Simulation summary

nickel phosphorus trisulfide (C2/m)
functional: r2SCAN+rVV10
remark: not the ground state
magnetization M: 0.40 μB per atom

CdCl2-type CoCl2 (R-3m)
functional: DFT (LDA)
magnetization M: 1.00 μB per atom